Simulation summary

Q: What does transition-state theory with Eckart tunneling on PW6B95-D3(BJ)//ωB97X-D3(BJ) give for the gas-phase abstraction reaction of InCl3 with SiH3 to give InCl2 and SiH3Cl (remark: overstated, as the saddle lies below the reactants)?
A: The decadic logarithm of the reaction rate constant in cm³ per molecule per second at 100 °C in the high-pressure limit is -9.4, the decadic logarithm of the reaction rate constant in cm³ per molecule per second at 200 °C in the high-pressure limit is -9.6, the decadic logarithm of the reaction rate constant in cm³ per molecule per second at 300 °C in the high-pressure limit is -10.0 and the decadic logarithm of the reaction rate constant in cm³ per molecule per second at 400 °C in the high-pressure limit is -10.4.